Computed values

HSE06 hybrid DFT gives a Tc-for-Zr substitution (Tc_Zr) in m-zirconium(IV) oxide (charge -3, spin 1, about C1 symmetry, nucleus: Zr with 7 O at 2.13 to 2.30 Å and 1 Tc at 2.71 Å, 2.71 Å from the atom with the most spin) (remark: hardly checked against measurements for such a metal; this charge is never the stable one; the ground state is unsure; the isotropic part is numerically unsure by about 3 MHz; the isotropic part lacks core polarization) a ⁹¹Zr isotropic hyperfine coupling constant of -2.18 MHz.
r2SCAN on HSE06 geometries predicts that an Y–F defect pair (Y_Hf–F_O) in ordered Hf0.5Zr0.5O2 (Pc, #7) (polar orthorhombic phase, Hf and Zr in alternate (001) planes, charge +1, spin 1/2, on the O site with 2 Hf and 1 Zr at a mean 2.11 Å, about C1 symmetry, nucleus: Zr with 7 O at 2.05 to 2.24 Å, 2.17 Å from the atom with the most spin) (remark: a lower, rearranged state exists; the isotropic part is numerically unsure by about 3 MHz; the isotropic part lacks core polarization; in a test radical the isotropic part was over 25% off the all-electron value) has a ⁹¹Zr isotropic hyperfine coupling constant of 10.8 MHz.